Within r²SCAN, the O-doped Σ13 (510)[001] symmetric tilt grain boundary of bcc Mo (interstitial occupancy, solute areal density of 3.95×10¹⁴ cm⁻²) (remark: the solute changed the boundary's structure) is found to have a shortest O–Mo interatomic distance of 2.02 angstrom, a Bader charge on the oxygen solute of -1.23 e and a solute-induced expansion normal to the boundary (relative to the clean boundary) of 0.16 angstrom.